Calculated properties

Compound  Case  Theory  Remark  In 1s binding energy shift in the initial-state approximation, relative to the In mean in the pristine film [eV]  Change in the atom's initial-state In 1s binding energy on introducing the defect [eV]
amorphous InGaZnO4 quenched at 3 K/ps  In atom (bonded to 5 O and 1 H; to 5 O without the defect; 1.99 Å from the defect) at an O vacancy holding one H (charge +1; as H on metal; the missing O was bonded to 2 In and 1 Ga; nearest metals Ga at 1.8 Å, In at 2.0 Å, In at 2.4 Å, Zn at 3.2 Å and Zn at 3.3 Å)  DFT-r2SCAN  not checked against measurements; a learned potential made the glass; without the cell's charged background, about 0.2 eV higher per unit of positive charge; with the core hole its sign may differ  0.93  0.63